DFT results

180° (010) wall between ferroelectric domains of Pca21 orthorhombic ZrO2, with the tetragonal pattern reversed and the polar layers shifted by half a cell, strained across the polar axis by 0% along a and +1.5% along b by HSE06 on r²SCAN+rVV10 geometries (remark: not checked against measurements; the cell's two walls differ) => wall energy 309.9 mJ/m², barrier for the whole wall to move one step (with oxygen staying in its cation tetrahedron) 274.6 mJ/m²
a vacancy of Se in free-standing monolayer GeSe (puckered) by dielectric-dependent range-separated hybrid r²SCAN (remark: such values missed their lab check) => transition level above valence band (+1/0) 0.50 eV, transition level below conduction band (+1/0) 2.16 eV, transition level relative to the vacuum level (+1/0) -5.02 eV, transition level above valence band (0/-1) 1.54 eV, transition level below conduction band (0/-1) 1.12 eV, transition level relative to the vacuum level (0/-1) -3.98 eV
GaAs (gallium(III) arsenide), Fe interstitial (Fe_{i}), RTA at 300 K, q = +1, S = 3/2, n_def = 1×10²⁰ cm⁻³, without phonon–carrier scattering by PBEsol (partly with r²SCAN force constants) + T-matrix and Boltzmann transport (remark: the same calculation in r2SCAN missed its lab check on dopants that give free carriers; the defect's scattering is probably a little low; leaves out scattering by the defect's spin or reorientation; rough, as an atom is too loosely held to be harmonic; sensitive to a small gap between the defect's levels) => phonon frequency (below which 50% of the heat is carried) 1.9 THz, phonon mean free path (below which 50% of the heat is carried) 74 nm
hexagonal Ti5Si3 (pentatitanium trisilicide) in P6_3/mcm, chemical (antisite) disorder, LRO parameter 0.76, ordered = 1, random = 0 by r²SCAN on PBEsol geometries => rough share of the projected density of states at the Fermi level (on Ti) 97 %, rough share of the projected density of states at the Fermi level (on Si) 3 %
HfO2-on-SiO2 dielectric stack on the (001) surface of silicon, Si dangling bond (backed by two Si and one O) (charge +1; 1.0 Å into the Si from the Si/SiO2 interface at the channel's lower face; nearest its centre are Si at 0.0 Å, O at 1.6 Å and Si at 2.3 Å) in a stack by PBEsol on HSE06 geometries (remark: atoms' shifts narrowly missed their lab check; one small model of the interface) => initial-state Si 2p binding-energy shift caused by the defect (one atom 4.2 Å from the defect's centre, the lower in value of 2 sorts there) 0.26 eV, initial-state Si 2p binding-energy shift caused by the defect (one atom 4.2 Å from the defect's centre, the higher in value of 2 sorts there) 0.34 eV, initial-state O 1s binding-energy shift caused by the defect (one atom 4.5 Å from the defect's centre) 0.25 eV
(Mg, Nb)-codoped w-GaN with Mg on 25% and Nb on 12.5% of cation sites, fully relaxed, one Ga30Mg12Nb6N48 SQS, uniform switching through the layered hexagonal (P6_3/mmc) structure by PBEsol (remark: not checked against measurements) => switching barrier 190.6 meV per formula unit, energy of the reversed state relative to the start, with the dopants left in place 1.1 meV per formula unit, spontaneous polarization (half the charge switched along c) 124.8 μC/cm²
3C-SiC (F-43m) with P on 6.25% of the C sites (3.0×10²¹ cm⁻³), periodic array of neutral dopants, at the undoped r2SCAN lattice, no spin-orbit coupling by HSE06 on r²SCAN geometries (remark: this method missed its lab check) => optical effective mass (undoped host with as many electrons in rigid bands) 0.402 m_e, unscreened plasma energy (undoped host with as many electrons in rigid bands) 3.22 eV
Ni substituting for Al at the asymmetric 52.2° grain boundary (3 -4 0)/(2 -11 10) (Σ75) in CsCl-type NiAl, lowest arrangement found, 1.63 antisite atoms per nm² by PBEsol + Landauer transport (remark: the same calculation in r2SCAN missed its lab check on pure metals' clean boundaries; includes any change in the boundary's own structure; may depend on the cell's size; may not be converged) => specific resistance added to the clean boundary's 0.023 fΩ m²
gas-phase ion-pair formation e⁻ + Ru(allyl)2(CO) → Ru(allyl)(CO)⁺ + allyl⁻ + e⁻ by PBE0-D3(BJ)//ωB97X-D3(BJ) (remark: not checked against measurements) => thermochemical threshold energy at 0 K 9.40 eV
the gas-phase dissociation RuMeCl3⁺ → RuMeCl2⁺ + Cl by ωB97M-V//ωB97X-D3(BJ) (remark: not checked against measurements; a ground state's spin is unsure) => dissociation energy at 0 K 2.49 eV
a-SiO2 (4.1 OH/nm²), N atom (in C11H24N3Zr; bonded to 2 C and Zr; N-C 1.44 Å, N-Zr 2.08 Å) of reacted ZrCp(NMe2)3 (turned into C11H24N3Zr (with H from the slab, on O)), adsorbed at a surface density of 0.69 × 10¹⁴ per cm² by HSE06 ΔSCF on r²SCAN+rVV10 geometries (remark: not checked against measurements; one small patch, and a learned potential made the glass; the surface is metastable, as it has a lower form; other products may be lower) => core-level N 1s binding-energy shift (relative to N bonded to 2 C and Zr in gaseous ZrCp(NMe2)3) -0.56 eV
Li atom dissolved interstitially in amorphous Sc2O3, Fermi level in the centre of the gap by r2SCAN (remark: not checked against measurements; a learned potential made the glass) => most stable charge state 1 e
bare Ru(0001), ordered monolayer of the carboxylic acid C11H5F17O2 (R-COOH → RCOO* + ½ H2, R = 1H,1H,2H,2H-perfluorodecyl), 2.65 molecules per nm², 1 per cell by rev-vdW-DF2 (remark: this kind of calculation missed its lab check; such changes were mostly too negative) => change in work function on coating -0.59 eV
aq. reaction producing GeH3(OH) + GeCl(OH)2(OGeH3) from HCl + Ge(OH)2(OGeH3)2, pure water as a continuum only, non-dissociated solutes at 1 mol/L by ωB97M-V/SMD//B3LYP-D4 (remark: checked against only a few measurements) => Gibbs energy of reaction at 25 °C -30.6 kJ/mol, electronic energy of reaction -28.1 kJ/mol
the aqueous cleavage of the Sn-O bond of Sn(OH)3-OSn(OH)3 (a cluster model of SnO2) by acid hydrolysis with H3O⁺, 3 further explicit waters, etchant at 1 mol/L, hydrolysis by ωB97M-V/SMD//B3LYP-D4 (remark: this method missed its lab check; the metal has fewer neighbors than in many solids, so may react far more easily than its film; the metal may hold too few waters; ωB97M-V's barriers on metals are below measured ones; forms with a further bridge, which can be much lower, were left out) => gas-phase electronic part of the Gibbs energy barrier at 25 °C 54.4 kJ/mol, continuum solvation part of the Gibbs energy barrier at 25 °C -4.7 kJ/mol, zero-point part of the Gibbs energy barrier at 25 °C -1.8 kJ/mol, thermal enthalpy part of the Gibbs energy barrier at 25 °C -1.7 kJ/mol, entropic (-TΔS) part of the Gibbs energy barrier at 25 °C 2.5 kJ/mol
a-In–Ga–Zn–O with cation ratio In:Ga:Zn = 2:2:1, O atom (bonded to 2 In and 1 Ga; 2.14 Å from the defect) at interstitial H (charge -1; as a hydroxyl; nearest metals Ga at 2.7 Å, In at 2.7 Å, In at 2.8 Å, In at 2.9 Å and In at 3.1 Å) by r2SCAN (remark: not checked against measurements; a learned potential made the glass; metals trap two of the electrons, and in HSE06 such forms are almost never as stable as charge +1; without the cell's charged background, about 0.2 eV higher per unit of positive charge; with the core hole its sign may differ) => initial-state O 1s binding-energy shift (relative to its element's mean in the defect-free film) 0.40 eV, initial-state O 1s binding-energy shift (relative to the same atom without the defect) 0.31 eV